Within PBEsol, the band of the O-H stretch of weakly hydrogen-bonded OH bonded to Si (the higher in wavenumber of 2 such; 2 modes per cell) at the reacting site before the step O-H* + Hf(OEt)4 → O-Hf(OEt)3* + EtOH on α-cristobalite SiO2(101) surface with 4.9 single silanol groups per nm² (in-plane cell area of 1.6 nm²) (remark: not checked against measurements) is found to have a per-cell infrared absorption intensity for light polarized normal to the surface of 3.4 km/mol.